Calculations on NaLaHf2O6 in Imm2 with r2SCAN (remark: doubtful) yield a hole effective mass (harmonic mean over directions) of 1.923 mₑ.
Calculations on C(Ge)^× in GeSi5C6 in P3m1 (48-atom cell) with PBEsol yield an avg. 1NN radial relaxation around the defect (+ outward, − inward) of -0.272 Å and a maximum change in position of a host atom of 0.310 Å.
Calculations on a Ni5CuAl6(010) slab in Cmmm (12.2 Å film) with EAM (force field) yield a specific surface energy of 1.10 J/m^2.
With LDA, we obtain for a sheet of WMoSe4 in Pmma (2 layers) an electron affinity χ of 4.15 eV.
Calculations on the (11-20) surface of NaMoO2 in R-3m (4.2 Å film) with r2SCAN yield a density of states within about 0.2 eV of the Fermi energy of 0.535 states/eV per atom.
Calculations on the (100) surface of CaYAgGe in C2/m (5.5 Å film) with rev-vdW-DF2 yield a density of states within about 0.2 eV of the Fermi energy of 0.636 states/eV per atom.
With SCAN, we obtain for ordered Ta0.75Nb0.25SiC2 in P3m1 (remark: doubtful: it includes the strain energy of another functional's geometry) a formation enthalpy of -0.05 eV/atom.
With LDA, we obtain for the (100) surface of TiSe in Pnma (6.4 Å film) a WF of 4.87 eV.